DFT results

(2×1)-O/W(110) with 1/2 ML of O at 3-fold sites, bis(ethylcyclopentadienyl)ruthenium adsorbed on a full inhibitor layer of aniline (bound by aniline → C6H6N* + ½ H2; 3.5 per nm²), 1.70 nm² cell
functional: transition-state theory on optB88-vdW//r2SCAN+rVV10
remark: not checked against measurements; with estimated vibrations
log10 of the first-order rate constant for molecular desorption in s⁻¹ at 150 °C: 11.7
log10 of the first-order rate constant for molecular desorption in s⁻¹ at 250 °C: 13.0

clean TiN(100), reaction C8H17S* + H2 → OctSH + H* at a full inhibitor layer of 1-octanethiol (bound by OctSH → C8H17S* + ½ H2; 5.6 per nm²), 1.78 nm² cell, gas at 10 Pa
functional: transition-state theory on r2SCAN+rVV10
remark: this method missed its lab check on layers' densities and losses; a higher saddle may lie on the way
log10 of the rate constant of the reverse reaction in s⁻¹ at 250 °C: 12.4
log10 of the reactive sticking coefficient at 250 °C: -18.4

methyl-functionalized amorphous SiO$_{2}$ (model of SiOCH) with 2.8 Si-CH$_{3}$/nm² and 1.4 OH/nm², reaction O-H* + Ni(dmap)2 → O-Ni(dmap)* + Hdmap (Ni(dmap)2 = bis(1-dimethylamino-2-propoxo)nickel) at a full inhibitor layer of (dimethylamino)trimethylsilane (bound by SiMe3(NMe2) + H* → SiC3H9* + C2H7N; 0.7 per nm²), 1.45 nm² cell
functional: HSE06-D3(BJ)//r2SCAN+rVV10
remark: not checked against measurements; one patch of a glass that a learned potential made; the slab may have a lower form
reaction energy to the adsorbed products, relative to the separated reactants: -0.29 eV
ΔE, separated reactants → separated products: 0.43 eV

pristine Cu(111), (cyclopentadienyl)tris(dimethylamido)hafnium adsorbed on a full inhibitor layer of isopropanol (bound by iPrOH → C3H7O* + ½ H2; 3.4 per nm²), less one molecule per cell,, 1.48 nm² cell, gas at 10 Pa
functional: transition-state theory on optB88-vdW//r2SCAN+rVV10
remark: not checked against measurements; with estimated vibrations
log10 of the fractional coverage of physisorbed or chemisorbed intact molecules in equilibrium with the gas at 250 °C, not counting reactions: -3.8

pristine Ru(0001), reaction [C7H7N]H* + Ru(EtCp)2 → [C7H7N]Ru(EtCp)* + EtCpH (Ru(EtCp)2 = bis(ethylcyclopentadienyl)ruthenium) at a full inhibitor layer of p-toluidine (bound by toluidine → C7H8N* + ½ H2; 1.9 per nm²), 1.57 nm² cell
functional: optB88-vdW//r2SCAN+rVV10
remark: not checked against measurements
E$_{TS}$ relative to the separated reactants: 1.77 eV
activation barrier from the adsorbed state: 2.79 eV
reaction energy to the adsorbed products, relative to the separated reactants: 1.65 eV
ΔE, separated reactants → separated products: 1.54 eV

amorphous HfO2 with 6.7 OH per nm², carrying the product of Ru(tmm)(CO)3 → Ru(tmm)(CO)2* + CO, reaction Ru(tmm)(CO)2* + H2 → RuH(CO)2(tmm·H)* (and then RuC6H8O2 leaves to the gas), 1.19 nm² cell
functional: optB88-vdW//r2SCAN+rVV10
remark: not checked against measurements; one patch of a glass that a learned potential made
activation barrier from the adsorbed state: 0.71 eV
E$_{TS}$ relative to the separated reactants: 0.55 eV
annealed-surface reaction energy, separated reactants to adsorbed products: -0.69 eV
ΔE, separated reactants → separated products, annealed surface: 0.19 eV
gaseous product desorption energy: 0.88 eV

pristine Mo(110), reaction Mo(MeCp)(CO)2(NO) → O* + C8H7MoNO2* (Mo(MeCp)(CO)2(NO) = dicarbonyl(methylcyclopentadienyl)(nitrosyl)molybdenum) at a full inhibitor layer of aniline (bound by aniline → C6H6N* + ½ H2; 2.6 per nm²), 1.54 nm² cell, gas at 10 Pa
functional: transition-state theory on r2SCAN+rVV10
remark: not checked against measurements; a spectator ligand has slipped on or left its metal; other bonds change too; the inhibitors move aside, over an unknown barrier; with estimated vibrations
log10 of the rate constant of the reverse reaction in s⁻¹ at 250 °C: 1.2

a-Al$_{2}$O$_{3}$ slab with 7.2 surface OH per nm², reaction O-H* + AlMe2(OiPr) → O-AlMe2* + iPrOH (AlMe2(OiPr) = isopropoxodimethylaluminium) at a full inhibitor layer of aniline (bound by aniline + OH* → C6H6N* + H2O; 4.5 per nm²), less one molecule per cell,, 1.11 nm² cell, gas at 10 Pa
functional: transition-state theory on r2SCAN+rVV10
remark: not checked against measurements; from a constrained structure, not a true saddle; one patch of a glass that a learned potential made; the slab has a lower form; the top may be a constrained point on the way into the layer; with estimated vibrations
base-10 logarithm of the per-site net rate in s⁻¹ at 150 °C, assuming no competing reactions: -8.2
base-10 logarithm of the per-site net rate in s⁻¹ at 250 °C, assuming no competing reactions: -7.8
base-10 logarithm of the per-site net rate in s⁻¹ at 350 °C, assuming no competing reactions: -7.5

H-terminated Si(110) (one H per top-layer Si atom), reaction GeCl4 → GeCl3* + Cl* (opening one of the surface's Si-Si bonds), 1.25 nm² cell
functional: r2SCAN+rVV10
remark: a structure isn't fully relaxed
Ge–Si separation at the saddle point for the bond that forms: 2.69 Å
Cl–Si separation at the saddle point for the bond that forms: 2.24 Å
Ge–Cl separation at the saddle point for the bond that breaks: 2.68 Å
transition-state distance of the cleaved Si-Si bond: 2.58 Å
lower bound on the imaginary frequency of the transition state: 172 1/cm

amorphous WO$_{3}$ with an OH density of 4.1 nm⁻², as a model of native W oxide, reaction O-H* + Ru(PhEt)(Et-chd) → O-Ru(Et-chd)(PhEt·H)* (Ru(PhEt)(Et-chd) = (1-ethyl-1,4-cyclohexadiene)(ethylbenzene)ruthenium), 1.46 nm² cell, gas at 10 Pa
functional: transition-state theory on optB88-vdW//r2SCAN+rVV10
remark: r2SCAN+rVV10 missed its lab check on sticking probabilities; a lower path may exist; an electron probably moves on adsorption; crowded by its periodic images; one patch of a glass that a learned potential made; the adsorbed molecule is an ion; with estimated vibrations
common logarithm of the forward reaction rate coefficient (per second, from the adsorbed state) at 250 °C: 4.8

hydroxylated monoclinic ZrO2(-111), with 4.5 bridging OH per nm², carrying the product of O-H* + RuCpEt(CO)2 → O-RuEt(CO)2* + CpH, reaction RuEt(CO)2* + H2 → RuH(CO)2* + C2H6, 1.33 nm² cell
functional: optB88-vdW//r2SCAN+rVV10
remark: not checked against measurements; a higher saddle may lie on the way; the reference surface relaxed to a lower form
activation barrier from the adsorbed state: 0.75 eV
E$_{TS}$ relative to the separated reactants: 0.64 eV